First-principles data

At the DFT-PBEsol level, Ge5SnS5Se (space group #6) shows a density of 4.872 g/cm³, a mean distance to the nearest neighbour of 2.581 Å, a lattice constant a of 6.657 Å, a lattice constant b of 3.824 Å, a lattice constant c of 9.654 Å and a β of the conventional cell of 90.44 °.

At the HISS level, Ti3GaN2 (space group #194) (under 10 GPa) shows a density of states within about 0.4 eV of the Fermi level of 0.357 states/eV per atom.